Calculated properties

With ωB97M-V//r²SCAN+rVV10 with a CCSD(T) cluster correction, we obtain for the reaction O-H* + O-InMe2* → (O)2InMe* + CH4 (later ligand exchange; following O-H* + InMe3 → O-InMe2* + CH4; the grafted In is bonded to one O of the surface) on OH-terminated amorphous SiO₂ (4.1 OH/nm²) (surface cell area 1.45 nm²) (remark: not checked against measurements; includes a rearrangement after desorption; one patch of a glass that a learned potential made) an energy cost of desorbing the gaseous product from the surface of -0.13 eV.